First-principles data

- Pt2Cu3Al5 (space group P4/mmm), -1.5% biaxial strain in the (001) plane: DFT (r2SCAN) cell volume per atom 13.5 Å³ per atom